Relaxed structures from a DFT study of the reaction H2(g) + Cl* → H* + HCl(g) (exchange with a surface group; the molecule's H atom bonds to the surface group's Cl atom, and the rest of the molecule stays on the surface) at a surface Al atom on otherwise clean AlAs(110)

They can include metastable forms and reference structures, such as a clean host or a free molecule. Learned potentials proposed many of the starting structures, and made any amorphous part.

A slab (Al30As30ClH13), relaxed in r2SCAN+rVV10 with the first 24 atoms held:
74
Lattice="12.0183 0 0 0 11.331 0 0 0 30" pbc="T T F"
H 0 0.912 6
H 4.006 0.912 6
H 8.012 0.912 6
H 2.003 3.366 6.041
H 6.009 3.366 6.041
H 10.015 3.366 6.041
H 0 6.578 6
H 4.006 6.578 6
H 8.012 6.578 6
H 2.003 9.031 6.041
H 6.009 9.031 6.041
H 10.015 9.031 6.041
Al 0 0 7.29
Al 4.006 0 7.29
Al 8.012 0 7.29
As 2.003 4.249 7.29
As 6.009 4.249 7.29
As 10.015 4.249 7.29
Al 0 5.665 7.29
Al 4.006 5.665 7.29
Al 8.012 5.665 7.29
As 2.003 9.915 7.29
As 6.009 9.915 7.29
As 10.015 9.915 7.29
As -0.001 1.344 9.32
As 4.007 1.343 9.321
As 8.01 1.35 9.313
Al 2.005 2.755 9.253
Al 6.007 2.764 9.268
Al 10.014 2.761 9.268
As 0 7.02 9.311
As 4.008 7.005 9.327
As 8.011 7.01 9.32
Al 2.012 8.427 9.27
Al 6.006 8.425 9.267
Al 10.01 8.426 9.264
As 2.007 4.18 11.259
As 6.01 4.158 11.295
As 10.011 4.164 11.299
Al 4.024 5.597 11.323
Al 8.005 5.593 11.303
Al 12.009 5.591 11.277
As 2.006 9.812 11.311
As 6.016 9.815 11.299
As 10.004 9.823 11.29
Al 4.013 11.238 11.291
Al 12.016 11.236 11.287
Al 8.008 11.26 11.287
Al 2.016 2.715 13.231
As 4.031 1.347 13.299
As 8.003 1.376 13.283
As 12.006 1.355 13.289
As 4.016 6.983 13.336
As 8.002 7.012 13.321
As 12.014 7.059 13.265
Al 6.006 2.822 13.387
Al 10.009 2.787 13.367
Al 2.046 8.444 13.402
Al 5.989 8.446 13.383
Al 9.99 8.459 13.368
Al 11.846 5.264 14.838
Al 0.004 10.827 14.831
Al 8.006 10.858 14.832
Al 7.973 5.163 14.893
Al 4.011 10.824 14.855
As 2.032 4.272 15.157
Al 4.198 5.576 15.352
As 6.016 3.966 15.535
As 9.982 3.975 15.542
As 1.998 9.678 15.53
As 6.023 9.678 15.516
As 10.009 9.683 15.499
H 1.86 3.328 16.32
Cl 4.01 6.716 17.133

A slab (Al30As30ClH15), relaxed in r2SCAN+rVV10 with the first 24 atoms held:
76
Lattice="12.0183 0 0 0 11.331 0 0 0 30" pbc="T T F"
H 0 0.912 6
H 4.006 0.912 6
H 8.012 0.912 6
H 2.003 3.366 6.041
H 6.009 3.366 6.041
H 10.015 3.366 6.041
H 0 6.578 6
H 4.006 6.578 6
H 8.012 6.578 6
H 2.003 9.031 6.041
H 6.009 9.031 6.041
H 10.015 9.031 6.041
Al 0 0 7.29
Al 4.006 0 7.29
Al 8.012 0 7.29
As 2.003 4.249 7.29
As 6.009 4.249 7.29
As 10.015 4.249 7.29
Al 0 5.665 7.29
Al 4.006 5.665 7.29
Al 8.012 5.665 7.29
As 2.003 9.915 7.29
As 6.009 9.915 7.29
As 10.015 9.915 7.29
As 0 1.346 9.319
As 4.01 1.344 9.32
As 8.011 1.35 9.313
Al 2.006 2.754 9.251
Al 6.009 2.765 9.269
Al 10.013 2.763 9.269
As 0.002 7.018 9.312
As 4.008 7.005 9.327
As 8.01 7.009 9.321
Al 2.011 8.426 9.269
Al 6.008 8.424 9.266
Al 10.011 8.424 9.263
As 2.008 4.177 11.259
As 6.01 4.157 11.299
As 10.012 4.164 11.301
Al 4.024 5.597 11.323
Al 8.006 5.592 11.304
Al 12.01 5.588 11.28
As 2.007 9.817 11.306
As 6.02 9.816 11.299
As 10.005 9.825 11.29
Al 4.017 11.239 11.29
Al 12.015 11.239 11.284
Al 8.009 11.264 11.29
Al 2.015 2.708 13.227
As 4.03 1.343 13.302
As 8.007 1.38 13.288
As 12.003 1.357 13.287
As 4.014 6.986 13.336
As 8.005 7.014 13.321
As 0 7.054 13.258
Al 6.005 2.822 13.393
Al 10.011 2.799 13.378
Al 2.042 8.445 13.389
Al 5.989 8.443 13.38
Al 9.998 8.457 13.364
Al 12.017 10.83 14.827
Al 8.003 10.857 14.83
Al 7.979 5.167 14.896
Al 11.868 5.329 14.917
Al 4.011 10.817 14.855
As 2.035 4.258 15.142
Al 4.185 5.571 15.347
As 6.016 3.977 15.537
As 9.993 3.994 15.544
As 1.991 9.676 15.523
As 6.023 9.673 15.516
As 10.007 9.682 15.497
H 1.884 3.335 16.325
H 0.357 6.841 16.586
H 11.782 6.465 16.87
Cl 3.94 6.703 17.134

A slab (Al30As30ClH15), relaxed in r2SCAN+rVV10 with the first 24 atoms held:
76
Lattice="12.0183 0 0 0 11.331 0 0 0 30" pbc="T T F"
H 0 0.912 6
H 4.006 0.912 6
H 8.012 0.912 6
H 2.003 3.366 6.041
H 6.009 3.366 6.041
H 10.015 3.366 6.041
H 0 6.578 6
H 4.006 6.578 6
H 8.012 6.578 6
H 2.003 9.031 6.041
H 6.009 9.031 6.041
H 10.015 9.031 6.041
Al 0 0 7.29
Al 4.006 0 7.29
Al 8.012 0 7.29
As 2.003 4.249 7.29
As 6.009 4.249 7.29
As 10.015 4.249 7.29
Al 0 5.665 7.29
Al 4.006 5.665 7.29
Al 8.012 5.665 7.29
As 2.003 9.915 7.29
As 6.009 9.915 7.29
As 10.015 9.915 7.29
As 0 1.344 9.32
As 4.007 1.343 9.32
As 8.011 1.351 9.312
Al 2.005 2.755 9.253
Al 6.007 2.764 9.267
Al 10.015 2.762 9.269
As 0 7.019 9.311
As 4.007 7.005 9.327
As 8.011 7.008 9.32
Al 2.011 8.427 9.27
Al 6.007 8.424 9.265
Al 10.009 8.425 9.263
As 2.008 4.179 11.262
As 6.009 4.157 11.293
As 10.012 4.163 11.301
Al 4.024 5.597 11.323
Al 8.005 5.591 11.303
Al 12.009 5.59 11.278
As 2.004 9.812 11.311
As 6.017 9.817 11.296
As 10.005 9.824 11.289
Al 4.011 11.238 11.29
Al 12.016 11.239 11.289
Al 8.009 11.261 11.286
Al 2.017 2.713 13.234
As 4.031 1.343 13.298
As 8.005 1.38 13.28
As 12.004 1.358 13.293
As 4.017 6.982 13.336
As 8.001 7.008 13.314
As 12.013 7.059 13.266
Al 6.005 2.822 13.384
Al 10.006 2.795 13.375
Al 2.047 8.442 13.4
Al 5.993 8.444 13.374
Al 9.987 8.458 13.365
Al 11.846 5.268 14.843
Al 0.007 10.826 14.829
Al 8.011 10.863 14.826
Al 4.012 10.82 14.853
Al 7.966 5.215 14.956
As 2.032 4.274 15.16
Al 4.204 5.569 15.349
As 6.015 3.959 15.525
As 9.979 3.985 15.547
As 2 9.674 15.531
As 6.029 9.678 15.509
As 10.01 9.684 15.497
H 1.861 3.33 16.324
H 7.747 6.959 16.607
H 8.109 6.416 16.986
Cl 4.05 6.722 17.13

A slab (Al30As30ClH15), relaxed in r2SCAN+rVV10 with the first 24 atoms held:
76
Lattice="12.0183 0 0 0 11.331 0 0 0 30" pbc="T T F"
H 0 0.912 6
H 4.006 0.912 6
H 8.012 0.912 6
H 2.003 3.366 6.041
H 6.009 3.366 6.041
H 10.015 3.366 6.041
H 0 6.578 6
H 4.006 6.578 6
H 8.012 6.578 6
H 2.003 9.031 6.041
H 6.009 9.031 6.041
H 10.015 9.031 6.041
Al 0 0 7.29
Al 4.006 0 7.29
Al 8.012 0 7.29
As 2.003 4.249 7.29
As 6.009 4.249 7.29
As 10.015 4.249 7.29
Al 0 5.665 7.29
Al 4.006 5.665 7.29
Al 8.012 5.665 7.29
As 2.003 9.915 7.29
As 6.009 9.915 7.29
As 10.015 9.915 7.29
As -0.001 1.344 9.32
As 4.007 1.342 9.321
As 8.01 1.35 9.313
Al 2.005 2.755 9.253
Al 6.007 2.764 9.268
Al 10.014 2.76 9.268
As 0 7.02 9.311
As 4.007 7.005 9.327
As 8.01 7.01 9.32
Al 2.012 8.427 9.27
Al 6.006 8.425 9.267
Al 10.009 8.426 9.263
As 2.007 4.181 11.258
As 6.009 4.158 11.295
As 10.011 4.164 11.299
Al 4.024 5.598 11.325
Al 8.004 5.594 11.303
Al 12.008 5.591 11.277
As 2.005 9.811 11.311
As 6.016 9.814 11.3
As 10.003 9.823 11.289
Al 4.012 11.238 11.291
Al 12.015 11.235 11.286
Al 8.007 11.259 11.287
Al 2.014 2.715 13.229
As 4.03 1.347 13.297
As 8.003 1.375 13.281
As 12.005 1.354 13.288
As 4.015 6.981 13.34
As 8.001 7.011 13.322
As 12.013 7.059 13.265
Al 6.006 2.821 13.386
Al 10.008 2.786 13.366
Al 2.047 8.443 13.403
Al 5.988 8.445 13.384
Al 9.99 8.46 13.368
Al 11.844 5.264 14.839
Al 0.003 10.827 14.832
Al 8.005 10.859 14.833
Al 7.97 5.16 14.893
Al 4.01 10.827 14.857
As 2.029 4.27 15.158
Al 4.194 5.569 15.354
As 6.015 3.962 15.536
As 9.981 3.973 15.542
As 1.998 9.679 15.532
As 6.022 9.679 15.517
As 10.008 9.683 15.499
H 1.856 3.324 16.32
Cl 4.01 6.7 17.143
H 3.964 3.608 18.544
H 3.676 2.964 18.775

A slab (Al30As30H14), relaxed in r2SCAN+rVV10 with the first 24 atoms held:
74
Lattice="12.0183 0 0 0 11.331 0 0 0 30" pbc="T T F"
H 0 0.912 6
H 4.006 0.912 6
H 8.012 0.912 6
H 2.003 3.366 6.041
H 6.009 3.366 6.041
H 10.015 3.366 6.041
H 0 6.578 6
H 4.006 6.578 6
H 8.012 6.578 6
H 2.003 9.031 6.041
H 6.009 9.031 6.041
H 10.015 9.031 6.041
Al 0 0 7.29
Al 4.006 0 7.29
Al 8.012 0 7.29
As 2.003 4.249 7.29
As 6.009 4.249 7.29
As 10.015 4.249 7.29
Al 0 5.665 7.29
Al 4.006 5.665 7.29
Al 8.012 5.665 7.29
As 2.003 9.915 7.29
As 6.009 9.915 7.29
As 10.015 9.915 7.29
As 4.008 1.344 9.32
As 12.017 1.345 9.32
As 8.01 1.35 9.313
Al 2.004 2.755 9.254
Al 6.008 2.765 9.269
Al 10.014 2.761 9.268
As 0 7.02 9.311
As 4.008 7.004 9.326
As 8.011 7.009 9.32
Al 2.012 8.426 9.27
Al 6.006 8.425 9.266
Al 10.01 8.427 9.264
As 2.006 4.177 11.262
As 6.01 4.155 11.298
As 10.011 4.158 11.302
Al 4.023 5.595 11.321
Al 8.006 5.59 11.302
Al 12.008 5.587 11.276
As 2.006 9.816 11.307
As 6.016 9.818 11.297
As 10.004 9.827 11.291
Al 4.013 11.243 11.292
Al 12.017 11.24 11.289
Al 8.007 11.262 11.29
Al 2.018 2.725 13.245
As 4.031 1.351 13.303
As 7.998 1.372 13.292
As 12.013 1.352 13.298
As 4.014 6.977 13.327
As 8.002 7.01 13.318
As 12.014 7.058 13.261
Al 6.006 2.83 13.4
Al 10.009 2.779 13.372
Al 2.051 8.438 13.388
Al 5.984 8.437 13.37
Al 9.99 8.456 13.364
Al 11.849 5.26 14.831
Al 0.005 10.817 14.834
Al 4.012 10.821 14.85
Al 8.005 10.847 14.835
Al 7.974 5.161 14.89
As 2.039 4.289 15.168
Al 4.199 5.632 15.394
As 6.01 3.986 15.54
As 9.984 3.976 15.541
As 2.004 9.665 15.524
As 6.017 9.664 15.511
As 10.009 9.674 15.501
H 1.844 3.337 16.322
H 4.035 6.524 16.693
